Computed values

formula	space group	case	theory	remark	result
Al4Cr2Zr	I4/mmm	neutral chromium-site vacancy, 28-atom supercell	r2SCAN	doubtful	spin polarisation near the Fermi level 5.03 %; net spin moment of the cell 4.326 μB; largest spin moment on one atom 2.863 μB
AlPtTa	F-43m	neutral aluminum-site vacancy, 24-atom supercell	r2SCAN	doubtful	net spin moment of the cell 0.183 μB; largest spin moment on one atom 0.029 μB